Simulation summary

3-layer stack of InSe in AbbA CaaC AbbA stacking, bottom-up stacking notation, uppercase anions by r2SCAN+rVV10 → spacing between the facing atomic planes of layers 1 and 2 (from the bottom) 3.122 Å, spacing between the facing atomic planes of layers 2 and 3 (from the bottom) 3.122 Å
5-layer stack of WS2 in AbA BcB AbA BcB CbC stacking, bottom-up stacking notation, uppercase anions by r2SCAN+rVV10 → spacing between the facing atomic planes of layers 1 and 2 (from the bottom) 3.129 Å, spacing between the facing atomic planes of layers 2 and 3 (from the bottom) 3.120 Å, spacing between the facing atomic planes of layers 3 and 4 (from the bottom) 3.119 Å, spacing between the facing atomic planes of layers 4 and 5 (from the bottom) 3.136 Å
a 5-layer stack of WSe2 in AbA BcB CbC BcB CaC stacking, sites lettered from the bottom, anions in capitals by rev-vdW-DF2 (remark: not checked against measurements) → spacing between the facing atomic planes of layers 1 and 2 (from the bottom) 3.185 Å, spacing between the facing atomic planes of layers 2 and 3 (from the bottom) 3.178 Å, spacing between the facing atomic planes of layers 3 and 4 (from the bottom) 3.179 Å, spacing between the facing atomic planes of layers 4 and 5 (from the bottom) 3.187 Å
4-layer MoSe2 slab with stacking order AbA-CaC-AbA-BcB, bottom-up stacking notation, uppercase anions by rev-vdW-DF2 (remark: not checked against measurements) → spacing between the facing atomic planes of layers 1 and 2 (from the bottom) 3.156 Å, spacing between the facing atomic planes of layers 2 and 3 (from the bottom) 3.156 Å, spacing between the facing atomic planes of layers 3 and 4 (from the bottom) 3.154 Å